## PdAl3 (No. 63), (110) surface
GGA-PBEsol results
surface energy σ: 1.10 J/m²

## Pt3Te (No. 139), (001) surface
r2SCAN+rVV10 results
surface energy σ: 0.33 J/m²

## Ni3AuN (No. 221), (111) surface
GGA-PBEsol results
surface energy σ: 1.90 J/m²

## TbFeSi (No. 129), (001) surface, no spin
GGA-PBEsol results
surface energy σ: 0.75 J/m²

## Sb4Si3O12 (No. 220), (100) surface
r2SCAN+rVV10 results
surface energy σ: 1.09 J/m²

## MoAlSi (No. 153), (0001) surface
r²SCAN results
surface energy σ: 2.21 J/m²

## La5Nd3O12 (No. 156), (02-21) surface
r²SCAN results
surface energy σ: 0.83 J/m²

## Cu3Al2W2O12 (No. 201), (210) surface
r2SCAN+U results
surface energy σ: 1.57 J/m²

## Cu3AuO4 (P-6m2), (20-21) surface
r²SCAN results
surface energy σ: 0.93 J/m²

## Fe13Pt3 (No. 38), (211) surface
r²SCAN results
surface energy σ: 2.31 J/m²

## Zr5Ge4 (No. 92), (201) surface
r²SCAN results
surface energy σ: 1.81 J/m²

## Li2B6O9F2 (No. 9), (021) surface
r²SCAN results
remark: perhaps lowered by a distortion
surface energy σ: 0.79 J/m²

## Zr4NbMoC2N2 (No. 51), (001) surface
r²SCAN results
surface energy σ: 1.32 J/m²

## LiSnP (No. 186), (0001) surface
r2SCAN+rVV10 results
remark: may be polar
surface energy σ: 0.60 J/m²

## ZnBe3Te4 (No. 215), (110) surface
r²SCAN results
surface energy σ: 0.39 J/m²

## orthorhombic calcium hafnate, (101) surface
r²SCAN results
surface energy σ: 1.42 J/m²

## Co3Al5O12 (No. 146), (11-20) surface, no spin
r²SCAN results
remark: may be polar
surface energy σ: 2.40 J/m²

## Cu4Se3 (No. 176), (10-10) surface
r²SCAN results
surface energy σ: 0.30 J/m²

## MgGa2GeN4 (No. 31), (110) surface
r²SCAN results
surface energy σ: 1.73 J/m²

## Ca23HgSb8(BO3)8 (No. 156), (0001) surface
r²SCAN results
remark: may be polar
surface energy σ: 1.32 J/m²

## Rb5Gd2Sc3O10 (No. 63), (312) surface
r2SCAN+rVV10 results
surface energy σ: 0.95 J/m²

## Ca8O7(O2) (No. 71), (013) surface
r2SCAN+rVV10 results
surface energy σ: 1.33 J/m²

## Nb3I7 (No. 64), (111) surface
r2SCAN+rVV10 results
surface energy σ: 0.18 J/m²

## SrSc3O5 (Cmcm), (132) surface
r²SCAN results
surface energy σ: 1.07 J/m²